| formula | case | functional | remark | result |
|---|---|---|---|---|
| regular Si atom (as a self-trapping site) near the interface of monoclinic HfO2(001) on amorphous SiO2 | 0.6 Å into the amorphous SiO2 from interface 1, at a site bonded to 4 O, Fermi level at the VBM of monoclinic HfO2 | HSE06 | one site in one model; not checked against measurements | formation energy from the neutral site as built (charge 0) 0.00 eV |
| normal As-As bond close to the interface between Al2O3 and the As-terminated In0.5Ga0.5As(001) surface | 1.2 Å into the In0.5Ga0.5As from interface 2, the lower As-terminated (001) face of In0.5Ga0.5As against Al2O3, at a site bonded to 1 Al + 1 As + 1 Ga + 1 In, Fermi level at the VBM of In0.5Ga0.5As | HISS | one site in one model; includes a wider rearrangement of the stack; not checked against measurements | formation energy from the neutral site as built (charge +1) 0.06 eV |